First-principles data

## BiMnBr5 (C2/c)
r2SCAN+U+rVV10 results
computed minimum vertical gap between the valence and conduction bands: 2.27 eV
bandgap calculated with spin–orbit coupling (SOC): 1.62 eV

## orthorhombic YZn3As3 (Ama2)
r2SCAN results
computed minimum vertical gap between the valence and conduction bands: 1.12 eV

## orthorhombic NaNiCo2F8 (Cmmm)
r2SCAN+U results
computed minimum vertical gap between the valence and conduction bands: 0.09 eV

## triclinic C4H4O2 (P-1)
HSE06 results
computed minimum vertical gap between the valence and conduction bands: 5.29 eV
bandgap calculated with spin–orbit coupling (SOC): 5.15 eV

## trigonal NaCaNpCl6 (P-31c)
r2SCAN+U results
computed minimum vertical gap between the valence and conduction bands: 2.93 eV
bandgap calculated with spin–orbit coupling (SOC): 2.75 eV

## cubic Ca6Pb2NCl (Fm-3m)
HSE06 results
computed minimum vertical gap between the valence and conduction bands: 0.49 eV
bandgap calculated with spin–orbit coupling (SOC): 0.10 eV
computed spin-orbit-corrected direct band-gap energy: 0.10 eV

## Cu2CdSnTe3Se (Cm)
HSE06 results
computed minimum vertical gap between the valence and conduction bands: 0.65 eV
bandgap calculated with spin–orbit coupling (SOC): 0.49 eV
computed spin-orbit-corrected direct band-gap energy: 0.49 eV

## Cs6SF4 (Cmcm)
HSE06 results
computed minimum vertical gap between the valence and conduction bands: 3.21 eV
bandgap calculated with spin–orbit coupling (SOC): 3.19 eV